Simulation summary

r²SCAN run on amorphous InZnO_x (In/Zn = 1/3), 18 In atoms, no defects, quench #5 (remark: not checked against measurements; a learned potential made the glass) finished: atom-to-atom spread (1σ) of the initial-state In 1s shift = 0.21 eV, most negative initial-state In 1s XPS chemical shift from the mean binding energy = -0.57 eV, maximum ΔE_B(In 1s) (initial-state, relative to the atoms' mean) = 0.36 eV